DFT-r2SCAN run on orthorhombic BaRu2Ge2 (Fddd), (100) surface, 7.9 Å thick finished: mean distance to the nearest neighbour = 2.568 Å, distance between the film's outermost nuclei = 6.403 Å, shortest distance between two atoms = 2.335 Å
DFT-r2SCAN run on Ta4CoP (P4/mcc), (101) surface, 3.8 Å film finished: density of states within about 0.2 eV of the Fermi level = 0.917 states/eV per atom
HISS run on tetragonal Co8Ga (I4/mmm), (001) surface, 5.2 Å thick finished: work function = 4.11 eV
r²SCAN+D3(BJ)-ATM run on hexagonal Ag3ZnIn3 (P63/mmc), (0001) surface, 4.5 Å thick finished: work function = 3.97 eV
DFT-HSE06 run on monoclinic TiCu3O4 (P2/m), neutral vacant Cu site (site 3 of 3), 32-atom simulation cell (remark: doubtful: the run may have ended in a false, metastable or unconverged electronic or spin state) finished: calculated widest gap near the Fermi level = 0.639 eV, calculated gap between filled and empty levels = 0.000 eV; vs experiment: undoped TiCu3O4 (phase not stated): optical gap = 2.15 eV ((Ahν)^1/2 plot, UV-Vis DRS Tauc plot)
DFT-r2SCAN run on Nb8V2Mo (C2/m), (110) surface, 8.7 Å film finished: work function = 3.87 eV
MACE-MPA-0 (machine-learned potential) run on monoclinic Ir2NiRu5Cu4 (Cm) finished: bulk modulus = 230 GPa
DFT-r2SCAN run on orthorhombic CsKCdPb (Ama2), substitutional Ga on the Pb site, 1 in every 8 substituted finished: net spin moment of the cell = 1 μB, largest spin moment on one atom = 0.154 μB
DFT-r2SCAN run on D03 Fe3Al, substitutional Re on the Fe site (next to 8 Fe), 1 in every 24 substituted finished: substitution energy = 0.91 eV
DFT-PBEsol run on ThSi2-type YSi2, substitutional vanadium on the Y site, 1 in every 10 substituted finished: substitution energy = 3.04 eV
DFT-r2SCAN run on Sr2ScCuO6 (Fm-3m) finished: density of states within about 0.4 eV of the Fermi level = 0.451 states/eV per atom
DFT-HSE06 run on hexagonal Hf2CrB6 (P6/mmm), (10-10) surface, 13.8 Å thick finished: net moment = 0.22 μB/atom